Computed values

- HfTaSi4C6 [Cm]: r²SCAN energy of formation -0.11 eV per atom
- Cd1 Mn1 Pd1 Ti1 [Pmmm]: r²SCAN (remark: doubtful: it includes the strain energy of another functional's geometry) energy of formation -0.19 eV per atom
- As2 Pb2 Sr1 [P$\bar{3}$m1]: RPA@r²SCAN energy of formation -0.41 eV per atom
- ordered Mg$_{0.25}$Hg$_{0.75}$Se$_{0.75}$Te$_{0.25}$ [Amm2]: MACE-MPA-0+D3(BJ) (machine-learned potential) energy of formation -0.39 eV per atom
- Ag2 Al1 Ba1 Mg1 [F222], F222 order: r²SCAN energy of formation -0.21 eV per atom
- Al2 Mg1 P2 [P6$_3$/mmc]: HSE energy of formation -0.55 eV per atom
- Hf1 Mo1 S8 Sn2 [C2/m]: GGA-PBEsol energy of formation -0.70 eV per atom
- As1 Si1 Te2 Ti2 [P$\bar{4}$m2]: r²SCAN+D3(BJ) energy of formation -0.73 eV per atom
- Pb4ZnSeTe4 [I4/mmm]: GGA-PBEsol energy of formation -0.30 eV per atom
- B4 N3 Sb1 [Amm2]: WC (remark: doubtful: it includes the strain energy of another functional's geometry) energy of formation -0.30 eV per atom
- Cu1 Ga3 [Cmmm]: r²SCAN-L (remark: doubtful: it includes the strain energy of another functional's geometry) energy of formation 0.12 eV per atom
- In1 Pd1 Sn1 [R3m]: GGA-PBEsol energy of formation -0.24 eV per atom